Relaxed structures from a DFT study of Cd on Al's site at the Al core of the 30° Shockley partial in AlSb (F-43m)

They can include metastable forms and reference structures, such as a clean host or a free molecule. Learned potentials proposed many of the starting structures, and made any amorphous part.

The defect in the dipole's cell (Al287CdSb288, charge -1), relaxed in r2SCAN:
576
Lattice="23.3494 -21.4254 1.0394 22.1577 21.4254 -0.9375 0 0 17.4789" pbc="T T T"
Sb 13.61 10.237 -0.396
Al 16.151 11.12 -0.265
Al 31.297 11.161 -0.326
Sb 18.729 6.678 -0.213
Sb 26.311 6.675 -0.167
Al 21.255 7.563 -0.172
Al 28.822 7.574 -0.219
Sb 21.231 10.239 -0.191
Sb 28.793 10.242 -0.232
Al 23.756 11.13 -0.181
Sb 16.181 13.803 -0.241
Al 18.719 14.694 -0.163
Al 26.284 14.705 -0.174
Sb 23.869 3.108 -0.081
Al 18.79 4.002 -0.139
Al 26.377 4.003 -0.097
Sb 23.763 13.805 -0.147
Sb 18.785 17.371 -0.079
Sb 26.321 17.379 -0.094
Al 16.52 0.436 0.035
Al 24.011 0.437 0.049
Al 21.324 18.281 -0.043
Sb 14.047 -0.469 0.061
Al 14.109 -3.143 0.273
Al 29.244 -3.135 0.28
Sb 31.902 -7.579 0.434
Sb 34.45 -3.936 0.449
Al 11.684 -6.809 0.499
Al 34.435 -6.64 0.54
Sb 11.671 -4.182 0.504
Sb 9.141 -7.613 0.65
Al 6.677 -3.121 0.792
Al 37.012 -3.068 0.889
Sb 6.763 -0.439 1.002
Al 4.297 0.466 1.044
Sb 44.863 -0.463 1.158
Al 42.376 0.453 1.205
Sb 37.164 -0.393 1.286
Sb 4.614 3.133 1.321
Al 7.191 3.987 1.413
Sb 7.241 6.675 1.503
Al 37.574 4.084 1.595
Sb 37.621 6.743 1.647
Al 9.794 7.531 1.696
Sb 12.43 3.053 1.817
Sb 35.062 3.276 1.816
Al 32.565 7.67 1.837
Sb 32.562 10.317 1.849
Al 12.342 11.156 1.765
Al 14.953 3.984 1.946
Sb 14.908 6.668 1.866
Sb 17.43 10.237 1.931
Al 30.146 4.019 2.033
Sb 22.527 6.674 2.022
Sb 30.086 6.694 1.961
Al 17.441 7.557 1.958
Al 25.045 7.564 2.017
Sb 25.015 10.235 2.001
Al 19.962 11.126 1.991
Al 27.531 11.129 1.962
Sb 19.981 13.804 2.023
Sb 27.526 13.796 1.995
Al 22.51 14.7 2.047
Sb 20.078 3.114 2.068
Sb 27.645 3.113 2.095
Al 22.595 4 2.092
Sb 22.563 17.375 2.131
Al 25.091 18.287 2.114
Sb 10.367 -0.653 2.166
Sb 32.719 -0.458 2.188
Al 12.753 0.406 2.223
Al 20.248 0.444 2.233
Al 27.763 0.44 2.246
Al 22.919 -17.389 2.35
Sb 25.271 -0.462 2.254
Sb 17.751 -0.45 2.257
Sb 20.394 -18.294 2.377
Sb 22.992 -14.714 2.437
Sb 22.921 -4.018 2.38
Al 17.87 -3.121 2.39
Al 25.438 -3.133 2.395
Al 17.974 -13.797 2.495
Al 25.523 -13.825 2.454
Sb 17.977 -11.13 2.526
Sb 25.544 -11.148 2.484
Al 28.078 -10.269 2.538
Al 20.494 -10.245 2.48
Sb 20.468 -7.574 2.463
Sb 28.066 -7.59 2.508
Al 15.422 -6.69 2.533
Al 22.985 -6.69 2.452
Sb 15.371 -4.022 2.465
Sb 30.552 -4.022 2.499
Al 30.598 -6.701 2.592
Al 33.073 -3.088 2.558
Al 35.042 0.729 2.599
Sb 33.165 -11.193 2.692
Al 12.939 -10.273 2.665
Sb 12.928 -7.623 2.69
Al 10.4 -3.228 2.666
Sb 35.713 -7.569 2.751
Al 7.881 -6.734 2.855
Sb 7.891 -4.08 2.934
Al 38.261 -6.708 2.968
Sb 38.32 -4.025 3.044
Al 40.884 -3.146 3.151
Sb 3.07 -0.456 3.222
Al 8.184 0.42 3.172
Al 0.589 0.459 3.272
Sb 41.134 -0.473 3.368
Al 38.643 0.41 3.425
Sb 8.491 3.077 3.598
Sb 38.802 3.104 3.724
Al 36.367 7.627 3.85
Al 11.072 3.9 3.935
Sb 11.072 6.609 3.911
Al 33.865 4.196 4.016
Sb 33.828 6.833 4.005
Al 13.606 7.54 4.027
Sb 13.612 10.239 3.973
Al 28.824 7.582 4.148
Sb 28.795 10.25 4.139
Al 16.151 11.125 4.102
Al 31.301 11.171 4.054
Sb 16.177 13.811 4.123
Sb 16.261 3.106 4.17
Sb 31.426 3.117 4.202
Al 18.786 3.998 4.233
Sb 18.726 6.674 4.158
Sb 26.314 6.679 4.205
Al 21.252 7.562 4.198
Sb 21.231 10.238 4.179
Al 23.755 11.131 4.189
Sb 23.766 13.807 4.223
Al 18.717 14.694 4.209
Al 26.289 14.707 4.196
Sb 23.873 3.111 4.29
Al 26.38 4.006 4.272
Sb 18.779 17.372 4.295
Sb 26.333 17.381 4.276
Al 21.319 18.281 4.329
Sb 21.526 -0.452 4.428
Sb 29.028 -0.459 4.45
Al 16.451 0.437 4.418
Al 24.025 0.441 4.429
Al 31.523 0.425 4.398
Sb 24.166 -18.289 4.525
Al 26.71 -17.391 4.55
Sb 13.955 -0.47 4.47
Al 19.148 -17.392 4.577
Sb 26.784 -14.712 4.639
Al 21.737 -13.819 4.628
Sb 24.258 -7.58 4.644
Al 19.205 -6.684 4.648
Sb 19.144 -4.014 4.578
Sb 26.727 -4.024 4.6
Al 14.098 -3.138 4.648
Al 21.651 -3.123 4.555
Al 29.249 -3.125 4.649
Sb 19.216 -14.714 4.661
Al 29.329 -13.837 4.716
Sb 21.752 -11.143 4.661
Sb 29.359 -11.15 4.734
Al 24.277 -10.256 4.665
Al 16.72 -10.24 4.72
Sb 16.694 -7.575 4.707
Al 26.786 -6.7 4.678
Sb 14.213 -11.147 4.822
Sb 31.914 -7.567 4.798
Sb 34.478 -3.914 4.796
Al 31.901 -10.266 4.852
Al 11.653 -6.715 4.873
Al 34.446 -6.625 4.898
Sb 11.615 -4.055 4.878
Sb 9.136 -7.599 5.026
Al 6.701 -3.14 5.159
Al 37.066 -3.112 5.231
Al 35.116 0.729 5.228
Sb 6.864 -0.461 5.329
Al 4.377 0.456 5.397
Sb 44.838 -0.462 5.541
Sb 37.435 -0.477 5.639
Al 42.353 0.454 5.587
Sb 4.627 3.13 5.686
Al 7.199 3.99 5.771
Al 37.613 4.099 5.924
Sb 7.246 6.678 5.866
Sb 37.636 6.754 6.008
Sb 35.127 3.244 6.137
Al 9.797 7.532 6.064
Al 12.342 11.159 6.132
Sb 12.409 3.05 6.188
Sb 14.902 6.661 6.238
Al 32.575 7.651 6.211
Sb 32.566 10.303 6.224
Al 14.942 3.974 6.321
Sb 30.089 6.693 6.326
Al 17.437 7.554 6.327
Sb 17.428 10.234 6.297
Al 27.529 11.129 6.333
Sb 20.079 3.115 6.438
Al 30.149 4.02 6.365
Sb 22.526 6.676 6.392
Al 25.043 7.566 6.386
Sb 25.012 10.237 6.372
Al 19.96 11.124 6.36
Sb 19.981 13.802 6.392
Sb 27.523 13.795 6.37
Al 22.511 14.7 6.415
Sb 32.988 -0.382 6.539
Sb 27.65 3.113 6.463
Al 22.595 4.003 6.46
Sb 22.567 17.375 6.498
Al 25.095 18.29 6.48
Sb 17.761 -0.453 6.599
Sb 25.294 -0.457 6.634
Al 12.645 0.403 6.634
Al 20.251 0.446 6.589
Al 27.795 0.442 6.622
Sb 20.393 -18.293 6.744
Al 22.92 -17.387 6.72
Sb 22.992 -14.71 6.805
Al 25.524 -13.817 6.823
Sb 20.472 -7.569 6.835
Al 22.99 -6.685 6.823
Sb 15.373 -4.028 6.827
Sb 22.928 -4.013 6.753
Al 17.87 -3.124 6.753
Al 25.447 -3.129 6.767
Al 17.987 -13.789 6.859
Sb 17.982 -11.123 6.896
Sb 25.55 -11.139 6.853
Al 28.086 -10.257 6.908
Al 20.5 -10.24 6.851
Sb 28.083 -7.574 6.876
Al 15.424 -6.696 6.895
Sb 30.59 -3.993 6.858
Al 33.118 -3.045 6.902
Al 12.939 -10.279 7.013
Sb 12.928 -7.628 7.019
Al 30.618 -6.68 6.956
Sb 33.166 -11.191 7.061
Sb 35.711 -7.564 7.117
Al 10.392 -3.233 7.128
Al 7.875 -6.732 7.233
Al 38.264 -6.721 7.344
Sb 7.88 -4.08 7.324
Sb 38.323 -4.038 7.424
Al 40.882 -3.146 7.53
Sb 10.42 -0.644 7.564
Sb 3.095 -0.452 7.561
Al 8.049 0.445 7.578
Al 0.612 0.459 7.624
Sb 41.12 -0.469 7.772
Al 38.655 0.491 7.809
Sb 8.467 3.09 7.971
Sb 38.812 3.156 8.091
Al 36.374 7.63 8.21
Al 11.062 3.893 8.312
Al 33.861 4.101 8.327
Sb 11.067 6.604 8.283
Sb 13.609 10.239 8.341
Sb 33.857 6.76 8.36
Al 13.6 7.539 8.396
Al 31.295 11.165 8.418
Sb 16.269 3.104 8.538
Sb 18.726 6.68 8.528
Al 28.82 7.573 8.515
Sb 28.792 10.241 8.508
Al 16.152 11.116 8.472
Sb 16.183 13.799 8.493
Sb 31.403 3.144 8.568
Al 18.787 4.004 8.601
Al 26.379 4.007 8.635
Sb 26.309 6.677 8.572
Al 21.252 7.565 8.569
Sb 21.229 10.241 8.55
Al 23.753 11.133 8.56
Sb 23.761 13.807 8.595
Al 18.72 14.691 8.578
Al 26.282 14.707 8.567
Sb 26.32 17.38 8.648
Al 31.642 0.486 8.696
Sb 23.871 3.11 8.657
Sb 18.786 17.37 8.666
Al 21.328 18.28 8.699
Sb 14.044 -0.469 8.801
Sb 21.509 -0.451 8.797
Sb 29.135 -0.45 8.797
Al 16.514 0.437 8.776
Al 24.011 0.439 8.792
Sb 24.171 -18.288 8.893
Al 26.715 -17.391 8.914
Sb 19.137 -4.012 8.948
Al 21.646 -3.122 8.922
Al 19.172 -17.378 8.951
Sb 19.223 -14.703 9.031
Sb 26.786 -14.712 9.005
Al 21.745 -13.812 8.999
Sb 21.759 -11.136 9.031
Al 24.285 -10.249 9.035
Sb 24.27 -7.572 9.013
Al 19.199 -6.683 9.017
Al 26.799 -6.69 9.046
Sb 26.749 -4.011 8.968
Al 14.107 -3.143 9.013
Al 29.28 -3.123 9.012
Al 29.332 -13.842 9.084
Sb 29.36 -11.153 9.103
Al 16.715 -10.243 9.089
Sb 16.687 -7.576 9.078
Sb 14.202 -11.137 9.189
Al 31.9 -10.268 9.221
Sb 31.91 -7.568 9.168
Al 11.683 -6.808 9.239
Sb 11.67 -4.182 9.244
Sb 34.459 -3.926 9.164
Al 34.444 -6.639 9.271
Sb 9.14 -7.611 9.393
Al 6.675 -3.119 9.535
Al 37.033 -3.152 9.602
Sb 6.761 -0.437 9.746
Al 4.295 0.467 9.79
Sb 37.351 -0.472 9.948
Sb 44.879 -0.464 9.904
Al 42.4 0.458 9.952
Sb 4.612 3.134 10.062
Al 7.19 3.987 10.152
Sb 7.24 6.675 10.242
Al 37.644 4.113 10.314
Sb 37.632 6.764 10.38
Al 9.793 7.531 10.434
Al 35.102 0.729 10.484
Al 12.34 11.155 10.503
Sb 12.429 3.054 10.556
Sb 35.11 3.331 10.556
Sb 14.907 6.669 10.606
Al 32.581 7.641 10.552
Sb 32.569 10.294 10.577
Al 14.952 3.985 10.686
Sb 30.091 6.693 10.693
Al 17.439 7.559 10.699
Sb 17.427 10.24 10.673
Sb 25.013 10.237 10.741
Al 19.959 11.127 10.732
Al 27.53 11.129 10.7
Sb 27.526 13.796 10.735
Sb 20.076 3.115 10.806
Sb 27.646 3.111 10.826
Al 22.592 4.003 10.827
Al 30.14 4.022 10.759
Sb 22.525 6.675 10.761
Al 25.043 7.565 10.756
Sb 19.977 13.805 10.767
Al 22.507 14.701 10.789
Sb 10.367 -0.654 10.917
Sb 22.56 17.376 10.876
Al 25.089 18.287 10.857
Sb 17.747 -0.451 10.995
Sb 25.309 -0.457 10.976
Sb 32.831 -0.45 11.005
Al 12.752 0.407 10.963
Al 20.242 0.445 10.969
Al 27.815 0.44 10.953
Sb 20.402 -18.288 11.119
Al 22.928 -17.385 11.092
Sb 22.931 -4.012 11.116
Al 17.869 -3.122 11.128
Al 25.45 -3.129 11.129
Sb 22.996 -14.709 11.175
Al 17.991 -13.789 11.232
Al 25.528 -13.82 11.192
Sb 25.551 -11.141 11.222
Al 20.5 -10.24 11.218
Sb 20.473 -7.569 11.2
Sb 28.079 -7.578 11.247
Al 22.992 -6.685 11.188
Sb 15.37 -4.025 11.203
Sb 30.582 -4.005 11.24
Sb 17.982 -11.123 11.264
Al 28.085 -10.261 11.277
Al 15.421 -6.693 11.27
Al 30.614 -6.693 11.332
Al 33.129 -3.124 11.317
Sb 33.163 -11.193 11.43
Al 12.941 -10.28 11.399
Sb 12.928 -7.629 11.427
Al 10.4 -3.23 11.408
Sb 35.708 -7.568 11.492
Al 7.879 -6.732 11.596
Al 38.263 -6.729 11.706
Sb 7.89 -4.079 11.675
Sb 38.321 -4.049 11.787
Al 40.877 -3.146 11.892
Al 8.182 0.421 11.915
Sb 3.065 -0.456 11.968
Al 0.583 0.458 12.026
Sb 41.113 -0.464 12.096
Al 38.644 0.487 12.175
Sb 8.491 3.078 12.337
Sb 38.803 3.156 12.484
Sb 11.072 6.609 12.65
Al 36.375 7.624 12.594
Al 11.072 3.9 12.675
Sb 33.837 6.808 12.726
Sb 13.61 10.24 12.713
Al 33.821 4.167 12.78
Al 13.605 7.541 12.766
Al 16.148 11.128 12.846
Al 31.307 11.159 12.783
Sb 16.261 3.106 12.908
Sb 18.725 6.675 12.898
Sb 26.315 6.678 12.939
Al 21.251 7.562 12.939
Al 28.825 7.581 12.884
Sb 21.23 10.238 12.919
Sb 28.797 10.248 12.875
Al 23.754 11.131 12.929
Sb 16.17 13.815 12.874
Al 26.288 14.706 12.935
Sb 23.871 3.11 13.022
Sb 31.387 3.131 12.952
Al 18.785 3.998 12.972
Al 26.377 4.005 13.004
Sb 23.766 13.806 12.963
Al 18.711 14.7 12.951
Sb 18.766 17.379 13.042
Sb 26.334 17.38 13.016
Al 24.03 0.439 13.145
Al 21.309 18.283 13.072
Sb 13.956 -0.472 13.209
Sb 21.53 -0.452 13.155
Sb 29.047 -0.466 13.168
Al 16.451 0.436 13.158
Al 31.53 0.465 13.184
Sb 24.164 -18.289 13.27
Al 19.165 -17.38 13.324
Al 26.708 -17.392 13.292
Sb 19.145 -4.014 13.314
Sb 26.731 -4.023 13.336
Al 21.653 -3.123 13.289
Sb 19.221 -14.704 13.405
Sb 26.781 -14.714 13.38
Al 21.742 -13.814 13.368
Sb 21.755 -11.139 13.401
Al 24.28 -10.254 13.403
Sb 16.694 -7.576 13.445
Sb 24.26 -7.578 13.382
Al 19.205 -6.684 13.385
Al 26.787 -6.7 13.416
Al 14.099 -3.14 13.386
Al 29.258 -3.137 13.391
Al 29.327 -13.841 13.455
Sb 29.356 -11.154 13.474
Al 16.72 -10.241 13.459
Sb 31.907 -7.576 13.543
Sb 14.211 -11.149 13.559
Al 31.898 -10.274 13.592
Al 11.655 -6.721 13.611
Al 34.442 -6.643 13.65
Sb 11.617 -4.061 13.616
Sb 34.474 -3.934 13.572
Sb 9.139 -7.608 13.76
Al 6.701 -3.14 13.899
Al 37.067 -3.143 13.978
Sb 6.862 -0.461 14.07
Al 4.375 0.455 14.139
Sb 37.44 -0.516 14.299
Sb 44.804 -0.459 14.286
Al 42.306 0.451 14.347
Sb 4.627 3.129 14.426
Al 7.199 3.989 14.511
Sb 7.244 6.676 14.606
Al 37.613 4.143 14.704
Sb 37.647 6.79 14.762
Al 9.796 7.53 14.804
Cd 35.079 0.693 14.89
Sb 12.41 3.051 14.927
Sb 35.103 3.411 14.929
Al 32.581 7.639 14.949
Al 12.34 11.154 14.875
Sb 14.902 6.661 14.977
Sb 17.427 10.236 15.039
Sb 32.568 10.293 14.954
Al 14.944 3.974 15.06
Al 30.124 4.031 15.134
Sb 22.528 6.674 15.129
Sb 30.086 6.7 15.065
Al 17.436 7.554 15.067
Al 25.046 7.563 15.124
Sb 25.014 10.234 15.11
Al 19.96 11.125 15.099
Al 27.531 11.126 15.071
Sb 19.98 13.803 15.13
Sb 27.524 13.793 15.107
Sb 20.081 3.114 15.175
Sb 27.634 3.109 15.198
Al 22.597 4.001 15.198
Al 22.509 14.7 15.154
Sb 22.565 17.376 15.236
Al 25.093 18.289 15.218
Sb 17.765 -0.453 15.336
Al 20.258 0.444 15.322
Al 27.771 0.437 15.339
Sb 25.276 -0.462 15.353
Sb 32.71 -0.515 15.387
Al 12.649 0.404 15.373
Sb 20.382 -18.297 15.496
Al 22.911 -17.393 15.465
Sb 22.985 -14.716 15.548
Sb 22.924 -4.014 15.489
Al 17.872 -3.124 15.491
Al 25.441 -3.132 15.501
Al 17.998 -13.771 15.606
Al 25.516 -13.827 15.564
Sb 25.539 -11.151 15.593
Sb 17.987 -11.11 15.637
Al 28.073 -10.278 15.648
Al 20.503 -10.234 15.59
Sb 20.472 -7.566 15.574
Sb 28.058 -7.601 15.618
Al 15.424 -6.697 15.635
Al 22.99 -6.686 15.561
Sb 15.374 -4.029 15.566
Sb 30.542 -4.05 15.612
Al 30.589 -6.723 15.703
Al 33.065 -3.137 15.686
Sb 33.164 -11.194 15.802
Al 12.94 -10.282 15.755
Sb 12.929 -7.631 15.758
Sb 35.707 -7.571 15.868
Al 10.394 -3.237 15.865
Al 7.878 -6.738 15.968
Al 38.253 -6.711 16.097
Sb 7.882 -4.085 16.061
Sb 38.299 -4.028 16.197
Al 40.859 -3.139 16.276
Sb 10.421 -0.647 16.29
Sb 3.086 -0.453 16.299
Al 8.052 0.445 16.316
Al 0.6 0.457 16.361
Sb 41.037 -0.458 16.528
Al 38.531 0.462 16.593
Sb 8.469 3.09 16.71
Sb 38.779 3.137 16.851
Sb 11.067 6.604 17.023
Al 36.362 7.634 16.969
Al 11.064 3.893 17.052
Al 33.828 4.148 17.136
Sb 33.832 6.799 17.131
Al 13.601 7.538 17.136
Sb 16.271 3.104 17.277
Sb 31.38 3.137 17.311
Sb 21.509 -0.452 17.533
Al 31.471 0.467 17.494
Sb 24.168 -18.292 17.633
Sb 29.001 -0.467 17.553
Al 19.14 -17.39 17.697
Al 26.713 -17.395 17.654
Sb 26.783 -14.716 17.745
Al 21.734 -13.821 17.742
Sb 19.136 -4.012 17.687
Sb 26.721 -4.028 17.709
Al 21.646 -3.123 17.661
Sb 19.212 -14.713 17.776
Al 29.329 -13.847 17.824
Sb 29.355 -11.16 17.844
Sb 21.751 -11.144 17.772
Al 24.275 -10.259 17.775
Al 16.713 -10.24 17.833
Sb 16.686 -7.573 17.819
Sb 24.255 -7.583 17.754
Al 19.198 -6.682 17.757
Al 26.781 -6.704 17.788
Sb 14.2 -11.133 17.935
Al 31.896 -10.275 17.963
